Bi12 Co1 O20 (I23) / r²SCAN (remark: the magnetic order is undecided) / magnetic moment: 0.15 μB/atom
Bi3 La2 Rh4 (Cmce) / r²SCAN / magnetic moment: 0.00 μB/atom
Cd1 Cu2 Ge1 S3 Se1 (Cm) / HSE / magnetic moment: 0.00 μB/atom
Ce1 Ge2 Mn1 Ru1 (I-4m2) / r²SCAN / magnetic moment: 0.73 μB/atom
Zr8MnCu (P-3m1) / r²SCAN / magnetic moment: 0.00 μB/atom
In4 Mg6 Sr1 (P-6m2) / GGA-PBEsol / magnetic moment: 0.00 μB/atom
O1 Sc3 Ti1 (Pm-3m) / r²SCAN+rVV10 / magnetic moment: 0.00 μB/atom
Li3 Nb8 O22 Tl1 (P1) / r²SCANh / magnetic moment: 0.00 μB/atom
ordered Sr₀.₉₃₇₅Ca₀.₀₆₂₅Sc₂O₄ (Fmm2) / r²SCAN / magnetic moment: 0.00 μB/atom
Sc6ReO12 (R-3) / r²SCAN+rVV10 (remark: the magnetic order is undecided) / magnetic moment: 0.00 μB/atom
Ba7 O32 Ti1 W8 (I-4) / B3LYP (remark: the magnetic order is undecided) / magnetic moment: 0.04 μB/atom
Ba2ZnO3 (C2/c) / r²SCAN+rVV10 / magnetic moment: 0.00 μB/atom